At the ωB97M-V/C-PCM//B3LYP-D4 level, the aqueous cleavage of the Ti-N bond of Ti(OH)3-NHTi(OH)3 (a cluster model of the oxidised surface of a nitride of Ti) by acetic acid (3 further explicit waters, etchant at 1 mol/L, a path on which the metal first binds the new group) (remark: this method missed its lab check; the change with temperature is unreliable; the metal has fewer neighbors than in many solids, so may react far more easily than its film; the metal may hold too few waters; ωB97M-V's barriers on metals are below measured ones; forms with a further bridge, which can be much lower, were left out) shows a log10 k (Eyring, per bond, k in s⁻¹, 80 °C, 1 M etchant) of 8.6.
According to ωB97M-V/C-PCM//B3LYP-D4, hydrolytic cleavage of the silicon–oxygen bond of the SiGe model compound SiH(GeH3)2-OH by H3O⁺ in aqueous acid (3 further explicit waters, etchant at 1 mol/L, associative path) (remark: this method missed its lab check; the change with temperature is unreliable; probably too high, as the hydronium must stay beside the bond) has a log10 k (Eyring, per bond, k in s⁻¹, 80 °C, 1 M etchant) of 3.5 and a log10 k (Eyring, per bond, k in s⁻¹, 160 °C, 1 M etchant) of 3.5.
According to LC-ωPBE-D3(BJ)/SMD//B3LYP-D4, the oxidation of the Si–H bond in SiH(OH)2-H by H2O2 in aqueous solution (3 further explicit waters, etchant at 1 mol/L, one-step oxidation) (remark: this method missed its lab check; the change with temperature is unreliable) has a log10 k (Eyring, per bond, k in s⁻¹, 80 °C, 1 M etchant) of -7.9.
At the LC-ωPBE-D3(BJ)/SMD//B3LYP-D4 level, Si-N bond scission by aqueous HF in SiF3-NHSiH3 (a model cluster for Si3N4) (6 further explicit waters, etchant at 1 mol/L, associative path) (remark: this method missed its lab check; the change with temperature is unreliable; ωB97M-V's Si-N barriers are far below those from measured etch rates) shows a log10 k (Eyring, per bond, k in s⁻¹, 80 °C, 1 M etchant) of 5.6.
At the ωB97M-V/C-PCM//B3LYP-D4 level, the aqueous oxidation of the Si-Ge bond of Si(OH)3-Ge(SiH3)3 (a cluster model of SiGe) by HO2⁻ (3 further explicit waters, etchant at 1 mol/L, multistep oxidation) (remark: this method missed its lab check; the change with temperature is unreliable; another path, with a much lower barrier, may be taken instead; ωB97M-V's barriers for Ge and SiGe are far above those from measured etch rates) shows a log10 k (Eyring, per bond, k in s⁻¹, 80 °C, 1 M etchant) of 5.0.